[r²SCAN] lanthanum nickel palladium arsenide (La2Ni3PdAs4) [C222]: average distance between Pd and its 4 nearest neighbours = 2.493 Å